DFT results

| Formula | Case | Method | Remark | Areal density of electrode–oxide N-Hf bonds [per nm²] | Average length of interfacial N-Hf bonds between electrode and oxide [angstrom] | Areal density of electrode–oxide Ta-O bonds [per nm²] | Average length of interfacial Ta-O bonds between electrode and oxide [angstrom] |
|---|---|---|---|---|---|---|---|
| a stack of amorphous HfO2 between TaN(001) electrodes | interface 2 | r2SCAN | one small model of the interface | 6.4 | 2.25 | 9.6 | 2.14 |